First-principles data

hexagonal tungsten mononitride [P6_3mc], +4.5% shear strain between [0001] and [1-100]; SCAN; electronic density of states near the Fermi level (within about 0.2 eV): 0.640 states/eV per atom; average band velocity magnitude at EF: 4.047 10⁵ m/s; E_strained − E_unstrained: 4.439 meV atom⁻¹; shear stress τ: 2.730 GPa
tetragonal Sn3CdO4 [P4mm]; PBE+D3(BJ); electronic density of states near the Fermi level (within about 0.2 eV): 0.074 states/eV per atom